VWTaC3 [P3m1], tin substituting for vanadium, 1 in 4 | PET-OMat-S (machine-learned potential) | substitution energy E_sub: 5.5 eV
Ca5PdAu4 [P4/mmm] | vdW-DF3-opt1 (remark: doubtful) | near-Fermi-level density of states (DOS, window half-width ≈ 0.2 eV): 0.608 states/eV per atom